DFT results

At the PBE level, Ti7O6N3 (P-6) (spin-unpolarized) shows a G-modulus of 125 GPa and an elastic modulus (E) of 315 GPa.
At the r2SCAN level, Y2NiSi3 (P6/mmm) shows a G-modulus of 81 GPa and an elastic modulus (E) of 195 GPa.
According to r2SCAN+rVV10, TlAg2CuTe2 (C2/m) has a G-modulus of 9 GPa and an elastic modulus (E) of 26 GPa.
At the r2SCAN level, EuBe2As2 (P-3m1) shows a G-modulus of 49.1 GPa and an elastic modulus (E) of 120 GPa.
According to r2SCAN+rVV10, Sc2GeF8 (Imm2) has a G-modulus of 26 GPa and an elastic modulus (E) of 66 GPa.
According to r2SCAN, Ta3B8 (P6/mmm) has a G-modulus of 239 GPa and an elastic modulus (E) of 555 GPa.
At the r2SCAN level, CaRuRhP2 (P4/nmm) shows a G-modulus of 77 GPa and an elastic modulus (E) of 189 GPa.
According to PBE, CaMgSi (Pnma) has a G-modulus of 40 GPa and an elastic modulus (E) of 95 GPa.
According to PBE, VFeB (P-62m) (spin-unpolarized) has a G-modulus of 175 GPa and an elastic modulus (E) of 435 GPa.
According to r2SCAN, WBe3B2 (P6/mmm) has a G-modulus of 159 GPa and an elastic modulus (E) of 388 GPa.
According to r2SCAN, YPd2Ga2 (I4/mmm) has a G-modulus of 20 GPa and an elastic modulus (E) of 56 GPa.
According to r2SCAN+rVV10, SrMgScF7 (Cmc2_1) has a G-modulus of 37 GPa and an elastic modulus (E) of 94 GPa.
At the r2SCAN level, ScTi2AlC4 (Immm) shows a G-modulus of 165 GPa and an elastic modulus (E) of 395 GPa.
According to r2SCAN, NiIrZnAl (R-3m) has a G-modulus of 40 GPa and an elastic modulus (E) of 112 GPa.
According to r2SCAN, CsCuO2 (Cmcm) has a G-modulus of 13 GPa and an elastic modulus (E) of 35 GPa.
At the r2SCAN level, CsEuNb2O7 (Pmm2) shows a G-modulus of 42 GPa and an elastic modulus (E) of 106 GPa.
At the r2SCAN level, LaNi2PtB (Imma) shows a G-modulus of 54 GPa and an elastic modulus (E) of 143 GPa.
According to r2SCAN, TiCrB (P-62m) has a G-modulus of 163 GPa and an elastic modulus (E) of 383 GPa.
According to r2SCAN, EuMn2Si2 (I4/mmm) has a G-modulus of 62.8 GPa and an elastic modulus (E) of 146 GPa.
At the r2SCAN level, NaRh2Sb2 (I4/mmm) shows a G-modulus of 12 GPa and an elastic modulus (E) of 33 GPa.
At the r2SCAN+rVV10 level, Ba2AuBi (I4/mmm) shows a G-modulus of 16 GPa and an elastic modulus (E) of 41 GPa.
At the r2SCAN level, ZrCoAl5 (P4/mmm) shows a G-modulus of 87 GPa and an elastic modulus (E) of 211 GPa.
At the r2SCAN level, W2TcCo2Si (Cmcm) shows a G-modulus of 131 GPa and an elastic modulus (E) of 343 GPa.
At the r2SCAN+U level, MgZr5V4F30 (P-1) shows a G-modulus of 16.6 GPa and an elastic modulus (E) of 27 GPa.